Simulation summary

amorphous In-Ga-Zn oxide (In:Ga:Zn = 2:1:2), In atom (neighbours O at 2.05, 2.17, 2.17 and 2.28 Å; H at 1.77 Å; nearest metal Zn at 2.99 Å; 1.77 Å from the defect) at an O vacancy with one H 2.2 Å away (charge -1; as H on metal; the missing O was bonded to 3 In and 1 Ga; the metals nearest to the vacant site are Ga at 1.6 Å, In at 2.2 Å, In at 2.5 Å, In at 2.5 Å and Ga at 3.4 Å); HSE06 ΔSCF on r2SCAN geometries (remark: not checked against measurements; a learned potential made the glass; it may ionize in a larger cell; metals trap two of the electrons, and in HSE06 such forms are almost never as stable as charge +1; without the cell's charged background, about 0.2 eV higher per unit of positive charge); core-electron binding energy shift ΔCEBE of In 3d from the In mean in the defect-free film -0.10 eV
a-Ga₂O₃, O atom (bonded to 3 Ga at 1.82 to 1.99 Å) (the lower in coupling of 2 such), defect-free, quenched sample 8; HSE06 on r2SCAN geometries (remark: such values missed their lab check; a learned potential made the glass); C_Q (e²qQ/h) of ¹⁷O 5.28 MHz